compound  case  theory  remark  surface work function at 11.7 adsorbates/nm² [eV]  mean Bader partial charge summed over each adsorbate, at 11.7 adsorbates per square nanometer [e]
CH-covered Si-terminated NbSi2(10-12)  supercell area of 1.53 nm²  rev-vdW-DF2  the surface itself rearranges; at best metastable in rev-vdW-DF2; a forced packing, past saturation  4.03  -1.48